Calculations on monoclinic Ag2 Cd1 Ge1 S1 Se3 [Cm] with r²SCAN yield a mean distance from S to its 4 nearest neighbours of 2.465 Å and a mean distance from Se to its 4 nearest neighbours of 2.590 Å. With r²SCAN, we obtain for monoclinic Ag2 Ge1 S3 Se1 Zn1 [Cm] a mean distance from S to its 4 nearest neighbours of 2.417 Å and a mean distance from Se to its 4 nearest neighbours of 2.554 Å.